Calculated properties

ZrNbO<sub>4</sub> in C2/m, monoclinic, (001) slab, 19.2 Å thick; r²SCAN (remark: doubtful: a missing or small moment may come from starting with too little spin, or none); work function: 2.41 eV
Pt<sub>3</sub>Ag<sub>2</sub>, (0001) slab, ≈12 Å thick, Pt → Ru substitution at the outermost Pt sites; HSE (remark: doubtful); work function: 5.33 eV
CoNiSn4 in R-3m, (11-20) surface, 8.7 Å film; GGA-PBEsol; work function: 4.56 eV
Tl<sub>2</sub>CdGeS<sub>4</sub> in I-42m, tetragonal, (001) slab, 9.7 Å thick; GGA-PBEsol; work function: 5.40 eV
Sc<sub>2</sub>Ni<sub>6</sub>Si in C2/m, monoclinic, (001) slab, 10.7 Å thick; GGA-PBEsol; work function: 4.75 eV
Ti<sub>6</sub>CuTe<sub>2</sub> in P-62m, hexagonal, (10-10) slab, 12.2 Å thick; HSE; work function: 3.69 eV
Hf<sub>2</sub>WTiO<sub>8</sub> in Immm, orthorhombic, (010) slab, 10.0 Å thick; HSE; work function: 5.13 eV
AuCu<sub>5</sub> in Cmmm, orthorhombic, (100) slab, 5.5 Å thick; HSE; work function: 4.49 eV
Hf2TaSSe5, Nb substituting for Ta in a sheet, 1 in 5; BEEF-vdW; work function: 5.20 eV
La<sub>2</sub>Cu<sub>2</sub>Ga in P4/mbm, tetragonal, (101) slab, 5.2 Å thick; r2SCAN+D4; work function: 2.52 eV
TiNb2Mo3 in Amm2, (010) surface, 9.1 Å film; HISS+SOC; work function: 4.79 eV
Sr2SnSb2 in P4/mbm, (100) surface, 12.3 Å film; HSE (remark: doubtful); work function: 2.90 eV
Ca<sub>3</sub>Mg<sub>4</sub> in P6<sub>3</sub>/m, hexagonal, (0001) slab, 5.4 Å thick; HSE; work function: 3.09 eV
cobalt phosphosulfide in Pmn2<sub>1</sub>, orthorhombic, (010) slab, 8.7 Å thick; DFT-LDA; work function: 5.39 eV
InNiO<sub>3</sub> in Pnma, orthorhombic, (100) slab, 10.6 Å thick; r²SCAN; work function: 6.17 eV
Ca4Sn2N, (001) film, about 7 Å thick (on the ordered crystal's own axes), with Mg for the outermost Ca; HSE (remark: doubtful); work function: 4.02 eV